Computed values

Cu<sub>8</sub>Mg<sub>4</sub>Ge<sub>4</sub>Te<sub>15</sub>Cl (Cm, monoclinic), (1 0 1) face by DFT-r2SCAN -> surface energy 0.3 J/m²
Ho<sub>2</sub>RhGe<sub>2</sub> (C2/m, monoclinic), (0 0 1) face by DFT-r2SCAN -> surface energy 1.2 J/m²